Computed values

Crystal & System & Method & Remark & Result \\
\hline
interstitial H near the interface of SiO2 on Si(111) & 9.0 Å into the Si from interface 2, bonded to 2 Si at charge +1, bonded to 1 Si at charge -1 & HISS & one site in one model; the same calculation in HSE06 missed its lab check & U_eff (q = 0) -0.23 eV \\
amorphous SiO2 with 4.1 OH per nm² & gain peak (mostly the O-H stretch of weakly hydrogen-bonded OH bonded to Si) in the infrared difference spectrum (after less before, reacting groups only, field normal to the surface, 20 cm-1 line width) of the step O-H* + SiH3(NiPr2) → O-SiH3* + HNiPr2, 1.5 nm² cell & r2SCAN+rVV10 & such values missed their lab check in r2SCAN+rVV10; one small patch, and a learned potential made the glass; the product may have lower forms & harm. freq. 3753 cm^-1 \\